DFT results

According to r2SCAN, CaCoGe in No. 129 (at 6 gigapascals) has an elastic constant C33 of 133.5 GPa, an elastic constant C44 of 43.68 GPa, a ν (Hill average) of 0.270, a longitudinal sound velocity v_l (polycrystalline) of 5.650 km/s, a transverse acoustic velocity v_T in polycrystalline form of 3.172 km/s and a Debye temperature Θ_D from the average sound velocity of 406.3 K.
At the r2SCAN level, MnMoP2 in No. 194 shows an elastic constant C33 of 292.0 GPa, an elastic constant C44 of 168.4 GPa, a maximum local spin moment of 2.572 μB, a ν (Hill average) of 0.203, a longitudinal sound velocity v_l (polycrystalline) of 6.834 km/s and a transverse acoustic velocity v_T in polycrystalline form of 4.173 km/s.
According to rVV10, ZrS2 in P63mc (on the lattice of ZrSe2) has an elastic constant C33 of 5.51 GPa, an elastic constant C44 of 2.83 GPa and a ν (Hill average) of 0.149.
According to r2SCAN, ZrSe in P-62m has an elastic constant C33 of 191.1 GPa, an elastic constant C44 of 62.82 GPa, a ν (Hill average) of 0.320, a longitudinal sound velocity v_l (polycrystalline) of 5.073 km/s, a transverse acoustic velocity v_T in polycrystalline form of 2.608 km/s and a Debye temperature Θ_D from the average sound velocity of 307.1 K.
According to PBEsol, Mg2Hg3ZnS6 in No. 156 (keeping the Cd2Hg3ZnS6 lattice) has an elastic constant C33 of 93.55 GPa, an elastic constant C44 of 16.21 GPa, a ν (Hill average) of 0.340, a longitudinal sound velocity v_l (polycrystalline) of 3.861 km/s, a transverse acoustic velocity v_T in polycrystalline form of 1.901 km/s and a Debye temperature Θ_D from the average sound velocity of 219.6 K.
At the r2SCAN level, Ba2SbBr in No. 166 shows an elastic constant C33 of 25.46 GPa, an elastic constant C44 of 15.51 GPa, a ν (Hill average) of 0.254, a longitudinal sound velocity v_l (polycrystalline) of 2.930 km/s, a transverse acoustic velocity v_T in polycrystalline form of 1.683 km/s and a Debye temperature Θ_D from the average sound velocity of 159.2 K.
According to r2SCAN+rVV10, CoTeBr in No. 156 (keeping the RhTeBr lattice) has an elastic constant C33 of 15.41 GPa, an elastic constant C44 of 6.69 GPa and a ν (Hill average) of 0.202.
At the r2SCAN level, BeCdO2 in No. 122 shows an elastic constant C33 of 144.7 GPa, an elastic constant C44 of 93.40 GPa, a ν (Hill average) of 0.324, a longitudinal sound velocity v_l (polycrystalline) of 6.159 km/s, a transverse acoustic velocity v_T in polycrystalline form of 3.141 km/s and a Debye temperature Θ_D from the average sound velocity of 479.3 K.
At the PBEsol level, ordered Mg0.25Zn0.75Pt in No. 139 shows an elastic constant C33 of 224.3 GPa, an elastic constant C44 of 92.07 GPa, a ν (Hill average) of 0.325, a longitudinal sound velocity v_l (polycrystalline) of 4.407 km/s, a transverse acoustic velocity v_T in polycrystalline form of 2.246 km/s and a Debye temperature Θ_D from the average sound velocity of 308.9 K.
According to r2SCAN, Ta3TiC2Pb2 in No. 156 (keeping the Ta3TiC2Ge2 lattice) has an elastic constant C33 of 480.4 GPa, an elastic constant C44 of 202.4 GPa, a ν (Hill average) of 0.317, a longitudinal sound velocity v_l (polycrystalline) of 5.562 km/s, a transverse acoustic velocity v_T in polycrystalline form of 2.881 km/s and a Debye temperature Θ_D from the average sound velocity of 399.0 K.
According to PBEsol, Cr4Ga in No. 87 has an elastic constant C33 of 412.1 GPa, an elastic constant C44 of 135.2 GPa, a ν (Hill average) of 0.281, a longitudinal sound velocity v_l (polycrystalline) of 7.186 km/s, a transverse acoustic velocity v_T in polycrystalline form of 3.962 km/s and a Debye temperature Θ_D from the average sound velocity of 580.3 K.
At the PBEsol level, zirconium tin carbide MAX phase in No. 194 shows an elastic constant C33 of 253.9 GPa, an elastic constant C44 of 97.90 GPa, a ν (Hill average) of 0.234, a longitudinal sound velocity v_l (polycrystalline) of 5.939 km/s, a transverse acoustic velocity v_T in polycrystalline form of 3.498 km/s and a Debye temperature Θ_D from the average sound velocity of 443.8 K.